Formula; System; Theory; Remark; Charge state with minimum formation energy at the GaN VBM [e]; q(E_F = E_CBM), GaN [e]
Mg_Ga near the Si3N4/GaN polar-face interfaces; 0.9 Å deep in GaN, interface 1, Ga-face (0001) GaN/Si3N4; r²SCAN; "one site in one model; shallow levels aren't counted"; 0.00; -1